{"formula": "ZnCa₂P₂", "sg": "No. 36", "xc": "r²SCAN+rVV10", "volume per atom [Å³/atom]": 21.7}